With PBE0-D3(BJ)/SMD//B3LYP-D4, we obtain for the Si-N acid hydrolysis step in wet etching of H-rich nitride or polysilazane by aqueous H₃O⁺ (cluster model SiH₃-NHSiH₃) (extra explicit waters: 3, etchant: 1 M, mechanism: associative) (remark: this method missed its lab check; no saddle was found, so a constrained structure stands in for it) a relative Gibbs energy of TS1 (Si-O formation, 25 °C, separated reactants taken as zero) of 38.2 kJ/mol and a free energy of the second transition state (Si–N bond breaking and hydrogen transfer) with respect to the isolated reactants at 25 °C of 32.0 kJ/mol.
With r²SCAN, we obtain for IrO2 (space group P42/mnm) (r2SCAN structure) an average carrier speed at the Fermi level of 3.74 ×10⁵ m/s.